First-principles data

a-InGaZnO4 at a low density of 5.24 g/cm³, In atom (bonded to 5 O; 3.49 Å from the defect) at an O vacancy (charge 0; the missing O was bonded to 2 In and 1 Ga; nearest metals In at 2.4 Å, In at 2.5 Å, Ga at 3.1 Å, Ga at 3.4 Å and In at 3.5 Å)
functional: HSE06 on r2SCAN geometries
remark: such values missed their lab check, which had only other elements; a learned potential made the glass; the sign means little, as η is near 1
quadrupole coupling C_Q of ¹¹⁵In: -194 MHz